Q: What does r²SCAN give for an O atom (bonded to 2 In and 1 Ga; 2.69 Å from the defect) (the lower in shift of 2 such) at an O vacancy holding two H (charge 0; as two H on metals; the missing O was bonded to 3 In and 1 Ga; nearest metals In at 1.9 Å, In at 2.1 Å, Ga at 2.4 Å, In at 2.5 Å and In at 3.9 Å) in a-In-Ga-O (cation ratio In:Ga = 1:1) (remark: not checked against measurements; a learned potential made the glass; with the core hole its sign may differ)?
A: The initial-state O 1s core-level shift (CLS) from the mean O binding energy in the defect-free film is -0.13 eV and the defect-induced initial-state shift in the O 1s binding energy of the same atom is -0.27 eV.

Task: estimate the PBE0-D3(BJ)//ωB97X-D3(BJ) result for electron-impact dissociative ionization of gaseous Mn(OH)(hfac) to neutral Mn(OH) and a rearranged hfac⁺ cation, with 2 electrons leaving (hfac: hexafluoroacetylacetonato) (remark: not checked against measurements).
Answer: thermochemical onset at 0 K 14.65 eV

Q: What does optB88-vdW//rev-vdW-DF2 give for the reaction Ni(CH2CHCH2)(Cp)* → Ni(CH2CHCH2)* + (Cp)* on Ni/Si-terminated NiSi(010) (axes b < a < c) (remark: the same calculation in rev-vdW-DF2 missed its lab check)?
A: The activation energy (E$_{a}$) relative to the adsorbed reactant state is 0.17 eV and the apparent activation barrier, referenced to the gas-phase reactant is -2.39 eV.

Q: What does HSE06 give for Cu on Al's site in YAG (Y3Al5O12) (Ia-3d) (on the 16a site with 6 O neighbours at a mean 1.92 Å)?
A: The distance between Cu and its nearest neighbor O in the -1 charge state is 2.01 angstrom, the displacement of Cu from the lattice site in charge state -1 is 0.00 angstrom, the distance between Cu and its nearest neighbor O in the -2 charge state is 2.19 angstrom and the displacement of Cu from the lattice site in charge state -2 is 0.02 angstrom.

Q: What does r2SCAN with half a core hole give for an O atom (neighbours Ga at 1.83 Å (which has 4 O), Ga at 1.87 Å (4 O), Ga at 2.02 Å (6 O); 3.39 Å from the defect) at an O vacancy (charge +2; the missing O was bonded to 1 In and 2 Ga; nearest metals Ga at 2.6 Å, In at 2.7 Å, Ga at 3.1 Å, Ga at 3.3 Å and Zn at 3.4 Å) in amorphous indium gallium zinc oxide with an atomic ratio of In:Ga:Zn = 1:4:1 (1 eV broadening, energy scale calibrated to ZnO's measured peak) (remark: not checked against measurements; a learned potential made the glass; includes a lasting rearrangement of the glass)?
A: The maximum cross-section σ$_{max}$ of the 1st of 3 O K-edge absorption peaks is 1.23 Mb, the O K-edge XANES peak height (absolute cross section, 2nd of 3 peaks) is 1.21 Mb and the maximum cross-section of the 3rd of 3 peaks in the O K-edge absorption spectrum is 1.22 Mb.

Task: estimate the r2SCAN molecular dynamics result for one impact of a neutral 50 eV Ar atom on bare Si0.5Ge0.5(100), with buckled dimers (p(2×2)) (incident at 55° from the normal, on a line that passes 1.65 Å from Ge at the top and 1.99 Å from Ge 1.5 Å below the top, slab at 0 K, depths below the host's highest atom, negative above it) (remark: one trajectory, not a mean).
Answer: E$_{kin}$ of the projectile at 26.7 fs 44.19 eV, E$_{kin}$ of the projectile at 31.1 fs 45.05 eV, E$_{kin}$ of the projectile at 42.9 fs 35.87 eV, E$_{kin}$ of the projectile at 50.1 fs 31.69 eV, E$_{kin}$ of the projectile at 75.9 fs 32.10 eV and E$_{kin}$ of the projectile at 96.2 fs 34.91 eV

Q: What does HSE06-D3(BJ)//r2SCAN+rVV10 give for the etch step *AlF + *N + HF(g) + H2O(g) → *AlF-F + *N-H + H2O(g), where F is shared with Al (HF splitting its H-F bond over AlF and N, with H2O as the proton's relay) on AlN(10-10), with one F on each top Al and one H on each top N (0.93 nm² cell)?
A: The computed electronic band gap of the thin slab prior to the step, with surface states included is 6.05 eV, the energy of the highest occupied state of the initial slab, referenced to vacuum is -9.18 eV, the E$_{LUMO}$ (slab, before reaction, vs. vacuum) is -3.14 eV, the computed band gap E$_{g}$ of the thin slab after reaction (surface states included, any gas-phase product removed) is 6.03 eV, the slab HOMO energy vs. vacuum after reaction, with any gas-phase product removed is -9.33 eV and the lowest unoccupied eigenvalue of the reacted slab, referenced to the vacuum level, with no gas-phase products present is -3.30 eV.

Q: What does HSE06 give for a defect pair of La at the Al position and an interstitial H atom in α-Al$_{2}$O$_{3}$ (R$\bar{3}$c, rhombohedral) (charge 0, spin 1/2, about C1 symmetry) (remark: this charge is never the stable one)?
A: The N↑ − N↓ summed over all Al atoms is 0.02 electrons, the N↑ − N↓ summed over all H atoms is 0.66 electrons, the N↑ − N↓ summed over all La atoms is 0.00 electrons and the N↑ − N↓ summed over all O atoms is 0.33 electrons.

Q: What does rev-vdW-DF2 give for CH$_{3}$ adsorbed on Al-terminated Al$_{3}$Ta(110) precovered with 5.7 I per nm² (1.4 nm² cell) (remark: this method missed its lab check on clean surfaces; the layer rearranges into a higher form than its reference, and a lower one may exist)?
A: The adsorption energy (negative values indicate binding) is -1.65 eV and the change in adsorption energy relative to the clean surface (positive = weaker binding) is 0.48 eV.

Task: estimate the r2SCAN+rVV10 + harmonic transition-state theory on rescaled r2SCAN geometries and vibrations result for Ar migration by the interstitial mechanism in TiAl3 (I4/mmm) (at rest Ar takes a site of Al and pushes that atom out, in the slowest direction, along [001]) (remark: not checked against measurements; the lowest interstitial has a host atom off its site, which may take a high barrier to reach; in the undisturbed crystal it would dissolve less, bind to vacancies much more strongly and perhaps move faster; one saddle of the network is mostly a move of host atoms, with an assumed prefactor; most of the impurity would be trapped at vacancies, so a measured diffusivity would be lower; reaching this path from the most stable site may cost more).
Answer: log10 diffusivity (m²/s, T = 100 °C) -32.4, log10 diffusivity (m²/s, T = 400 °C) -21.0, log10 diffusivity (m²/s, T = 800 °C) -15.8, diffusion E$_{a}$ (local Arrhenius slope, 400 °C) 1.88 eV and common logarithm of the diffusion frequency factor D₀ in m²/s at 400 °C -7.0

Task: estimate the PBEsol ΔSCF on HSE06 geometries result for an O atom (bonded to 3 Zn at 1.94 to 2.08 Å and 1 In at 2.21 Å; 4.9 Å from the defect's centre; 3.3 Å into the amorphous InGaZn4O7 from the interface) at an O vacancy with added N (charge +2; spin moment 1 μB; 0.6 Å into the amorphous HfO2 from the interface) in a stack of amorphous HfO$_{2}$ film on amorphous InGaZn$_{4}$O$_{7}$ (remark: atoms' shifts narrowly missed their lab check; one small model of the interface; the mean of any spin-split line; includes a wider rearrangement of the stack).
Answer: oxygen 1s binding energy minus its average over the interior of the amorphous InGaZn$_{4}$O$_{7}$ lacking the defect 0.30 eV

Q: What does r²SCAN give for an extra Ni atom in fluorosilicate glass (SiOF) with 7% F (charge 0, mean over cells) (remark: not checked against measurements; the glass is a bond-switching model)?
A: The ΔE‡ for 10 Å migration from the lowest-energy site is 1.17 eV.

Q: What does r2SCAN on r2SCAN+rVV10 geometries give for a surface O atom (bonded to Ge, and to Al of the adsorbate; level with the adsorbate-free surface's top heavy atom) beside the adsorbed product of the step O-H* + AlMe2(OiPr) → O-AlMe(OiPr)* + CH4 on Ge(100)-(2×1) with one OH and one H coadsorbed on each dimer in a non-alternating arrangement along the row (coverage 0.78 per nm²) (remark: the product may have lower forms)?
A: The Bader charge on O in the ground state is -1.39 e and the atoms-in-molecules (AIM) charge on O with the core vacancy present and its charge counted is -0.83 e.

Q: What does HSE06 on r2SCAN+rVV10 geometries give for tetragonal (P42/nmc) HfO$_{2}$ doped with 6.25 at.% Sn (cation basis) (clamped to the polar phase's (111) plane at +2% biaxial strain, in its own lowest orientation, one quasi-random Hf30Sn2O64 cell) (remark: the same calculation in r2SCAN+rVV10 missed its lab check; the tetragonal cell is distorted, and is tetragonal only on average)?
A: The energy relative to the polar orthorhombic Pca2_1 film is 43.6 meV per formula unit.

Task: estimate the r2SCAN+rVV10 result for the band of the O-H stretch of hydrogen-bonded OH bonded to Si (the lower in wavenumber of 2 such; 2 modes per cell) at the reacting site after the step O-H* + Si(nPr)(OMe)3 → O-Si(OMe)3* + C3H8 on a-SiO$_{2}$ (4.1 OH/nm²) (1.5 nm² cell) (remark: one small patch, and a learned potential made the glass; the product may have lower forms).
Answer: average bond length for the stretching mode 0.981 angstrom, Cartesian IFC between the bonded atoms in the bond direction 40.1 eV/Å² and H-bond length d(H···O) 1.71 angstrom

Q: What does ωB97X-D3(BJ) give for the pre-reaction complex of the gas-phase ligand exchange TaH$_{2}$F$_{3}$ + SiH$_{4}$ → TaH$_{3}$F$_{2}$ + SiH$_{3}$F (singlet)?
A: The Si–F separation for the bond created by the reaction is 3.43 angstrom and the Si-F Mayer bond order (bond formed by the reaction) is 0.00.

Task: estimate the r2SCAN+rVV10 result for a free-standing (0001) film of 7 cation layers cut from α (corundum, R-3c) Al2O3 (indexed on a 4.8 × 4.8 × 13.0 Å cell, 2×2 cell, bare, doped with 2 Mg for Al and 1 O vacancy per 78 Å² cell, dopants in the outermost cation layer) (remark: not checked against measurements).
Answer: solution energy (taking up rock-salt MgO and giving off corundum) 1.099 eV per Mg and change in vacuum-level discontinuity on dopant incorporation (surface near the dopants minus remote surface) -1.18 eV

Q: What does RPBE//r2SCAN+rVV10 give for the reaction Hf(OCH3)* + F* + Si(CH3)3(OCH3)(g) → Hf(OCH3)2* + SiF(CH3)3(g) at a top Hf atom (originally bonded to 6 F; already out on the surface, 6.3 Å from its lattice site) on fluorinated monoclinic HfO2(-111), with 18.3 F per nm² (in a rebuilt form of the surface, 1.31 nm² cell) (remark: not checked against measurements; includes a rearrangement of the surface; the surface has many rebuilt forms, and lower ones may exist; the surface is metastable, as it has a lower form)?
A: The reaction energy ΔE for taking up the ligand is 0.09 eV.

Q: What does HSE06 on r2SCAN geometries give for an O atom (bonded to 3 Ga; 3.99 Å from the defect) at an O vacancy holding two H (charge +2; as one H on metal and a hydroxyl; the missing O was bonded to 3 Ga; nearest metals Ga at 1.8 Å, Ga at 1.9 Å, Ga at 2.3 Å, Ga at 3.0 Å and Ga at 3.7 Å) in Ga$_{2}$O$_{3}$ in the amorphous state (remark: such values missed their lab check; a learned potential made the glass)?
A: The nuclear quadrupole coupling constant C_Q of ¹⁷O is 4.41 MHz.

Q: What does r²SCAN give for an O atom (bonded to 2 In and 2 Zn; 4.00 Å from the defect) at interstitial H (charge -1; as H on metal; nearest metals Zn at 1.6 Å, In at 1.9 Å, Zn at 2.1 Å, Zn at 2.6 Å and Zn at 3.2 Å) in a-In-Zn-O (cation ratio In:Zn = 1:2) (remark: not checked against measurements; a learned potential made the glass; usually not the lowest form at this charge; without the cell's charged background, about 0.2 eV higher per unit of positive charge; with the core hole its sign may differ)?
A: The initial-state O 1s core-level shift (CLS) from the mean O binding energy in the defect-free film is 0.03 eV and the defect-induced initial-state shift in the O 1s binding energy of the same atom is -0.12 eV.

Task: estimate the optB88-vdW//rev-vdW-DF2 result for cyclo[C(CH$_{2}$CH$_{2}$)CHCHCHCH]* on Al/Ru-terminated RuAl(110) (remark: the same calculation in rev-vdW-DF2 missed its lab check).
Answer: formation energy relative to CH$_{4}$(g) and H$_{2}$(g) 5.82 eV

Task: estimate the PBEsol result for the bcc Mo(110) / ThSi2-type LaSi2(100) junction (listed from the bottom up, matched at 26:3 surface cells, strained by up to 1.4%, each crystal's close-packed rows turned from the last one's by 7°) (remark: the same calculation in r2SCAN missed its lab check; an idealized interface; a layer is distorted or partly rebuilt; a lower structure may exist).
Answer: adhesion work of LaSi$_{2}$ atop Mo 3.04 J m⁻²

Task: estimate the rev-vdW-DF2 result for the SiI-elimination step cyclo[C(CH$_{3}$)(SiI)CHCHCHCH]* → (MeCp)* + SiI* on an Si-terminated HfSi(210) slab (cell axes ordered b < c < a) (remark: not checked against measurements).
Answer: ΔE of reaction with adsorbates at infinite separation -0.44 eV

Task: estimate the r2SCAN on HSE06 geometries result for a defect pair of a Ga-on-As antisite and O at the As position in zinc blende GaAs (charge 0, spin 1/2, about C1 symmetry, nucleus: Ga with 3 As at 2.44 to 2.49 Å and 1 Ga at 2.50 Å, 2.5 Å from the atom with the most spin).
Answer: spin density integrated over the atom's Voronoi cell 0.180 electrons

Q: What does r²SCAN give for a defect pair of a substitutional Zn impurity and a substitutional Zn impurity in diamond cubic Si (net spin 2 μB at charge 0 and 1 μB at charge -1) (remark: the spin is unsure; a lower electronic state was found; such values missed their lab check)?
A: The emission linewidth at 0 K for electron capture by the 0 charge state is 0.06 eV and the FWHM at 0 K of the luminescence from hole capture by a centre of charge -1 is 0.06 eV.

Task: estimate the LDA result for ZrSSe on SnS$_{2}$ with the Se plane at the interface (Se-Zr-S upward), AbC BcA stacking (sites lettered from the bottom, anions in capitals, strained to a common lattice) (remark: not checked against measurements).
Answer: computed bandgap energy 0.33 eV

Q: What does r2SCAN+rVV10 give for initially bare hexagonal La2O3(0001), after adsorbing 5.8 HF per nm² (1.20 nm² cell) (remark: a rebuilt layer, which a real surface needn't reach; from a provisional projection)?
A: The avg. ICOHP (O–La back bonds, intact), before modification, surface O binding 1 added H is -4.57 eV and the mean ICOHP of remaining oxygen–lanthanum back bonds after the modification at surface O attached to 1 added H is -2.35 eV.

Task: estimate the binary-encounter-Bethe (BEB) theory on G0W0 levels//ωB97X-D3(BJ) result for gaseous BMeCl2 (name: dichloro(methyl)borane) (remark: this method missed its lab check).
Answer: peak total electron-impact ionisation cross-section 11.5 Å²

Q: What does RPBE ΔSCF on r2SCAN+rVV10 geometries give for a surface Ti atom (bonded to 5 N, and to N of the adsorbate; 0.3 Å above the adsorbate-free surface's top heavy atom) beside the adsorbed product of the step SiH3* → SiH2* + H* (earlier: SiH3(NiPr2) dissociates at its bond to NiPr2) on bare TiN (100) substrate (coverage 0.86 per nm²) (remark: its lab check passed, but had no case like this; the product may have lower forms)?
A: The Ti 2p3/2 binding energy shift relative to the substrate peak is 0.49 eV.

Task: estimate the harmonic transition-state theory on RPBE//rev-vdW-DF2 result for the reaction Co(iPr-dad)2* → Co(CH3CH(CH3)NCHCNCH(CH3)CH3)(iPr-dad)* + H* on Si-terminated CoSi2(111) precovered with 0.7 iPr-dad per nm² (1.49 nm² cell, iPr-dad: 1,4-diisopropyl-1,4-diazabutadiene) (remark: may be too fast, as any rise to the separated fragments isn't counted; the reactant is unbound in this method, so this means little).
Answer: log10 of the rate constant of the forward reaction in s⁻¹ at 200 °C -7.9, log10 of the rate constant of the forward reaction in s⁻¹ at 300 °C -4.6 and log10 of the rate constant of the forward reaction in s⁻¹ at 400 °C -2.3

Q: What does ωB97M-V//r2SCAN+rVV10 give for hexafluorobutadiene adsorbed on bare MgO(100) (coverage 0.71 per nm², reacted: split into C4F5 (on Mg and O) and F (on Mg), 1 C-F bond opened) (remark: not checked against measurements; other products may be lower)?
A: The reaction energy for chemisorption from the gas, with reaction at the surface (negative = exothermic) is -2.83 eV.

Q: What does PBEsol ΔSCF on r2SCAN+rVV10 geometries give for a surface Zn atom (bonded to 3 O, and to F of the adsorbate; 1.4 Å below the adsorbate-free surface's top heavy atom; one of 2 alike) beside reacted NF3 (split into NO (with O from the slab, on O) and 3 × F (on Zn)) on hydroxylated wurtzite ZnO(0001) (5.6 bridging OH/nm²) (coverage 0.92 per nm²) (remark: its lab check passed, but had no case like this; the slab has an unscreened polarization field; the slab's own field lowers the top's lines by roughly 0.2 eV against the substrate's; other products may be lower)?
A: The Zn 2p3/2 binding energy shift relative to the substrate peak is 0.30 eV.